Computed values

compound & case & theory & remark & result \\
\hline
freestanding anatase-phase (I41/amd) TiO$_{2}$ nanosheet with (100) faces and 8 cation layers & 2×1 supercell, 4 NH$_{3}$ adsorbed on each surface per 72 Å² cell & one-shot HSE06 on r²SCAN+rVV10 orbitals and geometries & not checked against measurements; sensitive to the arrangement of H; one-shot gaps come out too wide in this compound; the k-mesh can miss a band edge & mean electron affinity of the two faces 1.35 eV; calculated electronic band gap (counting any surface states) 4.2 eV \\
free-standing (110) slab of monoclinic (P21/c) Hf$_{0.5}$Zr$_{0.5}$O$_{2}$ with 8 cation layers & 38 Å² in-plane cell with alternate Hf and Zr layers, 1 O replaced by 1 × 2 Cl at each of the two surfaces & one-shot HSE06 on r²SCAN+rVV10 orbitals and geometries & not checked against measurements; the k-mesh can miss a band edge & bulk-referenced EA on the higher-vacuum-level side of the slab 4.13 eV; electron affinity E$_{vac}$ − E$_{C}$ (bulk E$_{C}$, lower of the two faces' vacuum levels) 3.98 eV \\